Simulation summary

Cr2LiF6 (space group P1, #1), element: Cr
functional: r2SCAN+U+V
mean U by linear response in r2SCAN: 5.74 eV
mean V to the ligands by linear response in r2SCAN: 1.18 eV

FeF3 (iron trifluoride) (space group P6/mmm, #191), element: Fe
functional: r2SCAN+U+V
mean U by linear response in r2SCAN: 5.07 eV
mean V to the ligands by linear response in r2SCAN: 1.37 eV

Fe2Rb3Br2Cl7 (space group C2/m, #12), element: Fe
functional: r2SCAN+U+V
mean U by linear response in r2SCAN: 4.00 eV
mean V to the ligands by linear response in r2SCAN: 0.04 eV

Cr5F12 (space group C222, #21), element: Cr
functional: r2SCAN+U+V
mean U by linear response in r2SCAN: 5.45 eV
mean V to the ligands by linear response in r2SCAN: 1.08 eV